DFT results

According to PET-OMat-S (machine-learned potential), P_i^{0} in rocksalt PYb (Yb-rich limit, 32-atom supercell) has an E_f of 5.97 eV.
According to PET-OMat-S (machine-learned potential), C_i^{0} in rhombohedral C4Hf2NbTa (R-3m) (relative to the pure elements, supercell of 32 atoms) has an E_f of 4.84 eV.
According to r2SCAN meta-GGA, V_Cd^{0} (next to 2 Se and 2 Te) in monoclinic Cd2SeTe3Zn2 (Pm) (relative to the pure elements, supercell of 32 atoms) has an E_f of 3.06 eV.
According to r2SCAN meta-GGA, Ga_Al^{0} in tetragonal Al2GaInP4 (I-42m) (relative to the pure elements, supercell of 40 atoms) has an E_f of 0.48 eV.
According to OFR2, a neutral Pd vacancy in SrPd4Ag (F-43m) (24-atom cell, from the pure elements) has an E_f of 1.46 eV.
According to N12, V_I^{0} in monoclinic Cl2I2Zr (P2/c) (relative to the pure elements, supercell of 30 atoms) (remark: doubtful: it includes the strain energy of another functional's geometry) has an E_f of 1.63 eV.
According to r2SCAN meta-GGA, V_Se^{0} (3-fold site) in triclinic Ag2Ba2Se3 (P-1) (relative to the pure elements, supercell of 28 atoms) has an E_f of 3.22 eV.
At the r2SCAN meta-GGA level, a neutral Zr vacancy in Zr2Co2Al (Immm) (30-atom cell, from the pure elements) shows an E_f of 3.45 eV.